First-principles data

Formula  Case  Method  Remark  E_seg relative to an interstitial site in bulk Cu (negative if bound) [eV]
boron at the Σ17 (410)[001] symmetric tilt boundary in face-centered cubic copper  Cu substitutional site, 1.1 Å off the boundary plane, 1 solute/0.79 nm²  r2SCAN  this method missed its lab check  -0.96